Calculated properties

According to r2SCAN, Sc6Si2SbSe3 in C2/m has an unscreened Drude plasma energy of 3.14 eV, a minimum unscreened ħω_p over polarizations of 2.94 eV, an energy of the lowest plasmon mode of 17.13 eV, an interband absorption edge of 0.50 eV, a solar absorptance of an opaque sample of 58 % and a visible light transmittance of a 10 nm film of 37 %.
At the r²SCAN+U level, CrZrNbO6 (chromium zirconium niobium oxide) in P4_2nm shows an elastic stiffness C11 of 274 GPa, an elastic stiffness C12 of 190 GPa, an elastic stiffness C13 of 154 GPa, an elastic stiffness C33 of 453 GPa, an elastic stiffness C44 of 102 GPa and an elastic stiffness C66 of 209 GPa.
At the r2SCAN level, CsRu(PO4)2 in P-3 shows a ΘCW of -198 K.
According to r2SCAN, the Cr-Rh-Pt compound Cr2Rh8Pt in C2/m has an atomic volume of 13.7 Å^3/atom.
According to r2SCAN, the Sc-Hf-Al compound Sc3Hf2Al3 in Immm has a spectral reflectance R(λ) at 450 nm of 56 %, a spectral reflectance R(λ) at 550 nm of 58 %, a spectral reflectance R(λ) at 633 nm of 56 % and a spectral reflectance R(λ) at 650 nm of 56 %.
At the r²SCAN+U level, Mg14NiMnO16 in Pmmm shows a magnetic moment per atom of 0.00 μB/atom.
According to r2SCAN, the Co-Ni compound CoNi2 in Immm has an atomic volume of 10.6 Å^3/atom.
According to r2SCAN, the Ti-Nb-Co compound Ti4NbCo5 in P4/mmm (remark: metallic, and in good metals electrons carry most of the heat) has a B/G ratio of 1.96, a vl of 6.29 km s⁻¹, a transverse speed of sound of 3.47 km s⁻¹, an average elastic wave velocity vm of 3.86 km s⁻¹, a ΘD of 482 K and a minimum lattice thermal conductivity of 1.3 W/mK.
At the r2SCAN level, Ba2V2OSe2F2 in I4/mmm shows a K0 of 71 GPa.
At the r²SCAN+rVV10 level, C4H8N10O4 in P2_1/c shows an electron effective mass m* of 6.00 m_e.
According to r2SCAN, Cu2AuAl in I-4m2 has an electronic density of states N(EF) with SO coupling of 0.31 per eV per atom.
According to r2SCAN, Ba3PdSn2O9 (barium palladium tin oxide) in P-3m1 has a B/G ratio of 1.55, a vl of 6.30 km s⁻¹, a transverse speed of sound of 3.71 km s⁻¹, an average elastic wave velocity vm of 4.11 km s⁻¹, a ΘD of 511 K and a minimum lattice thermal conductivity of 1.3 W/mK.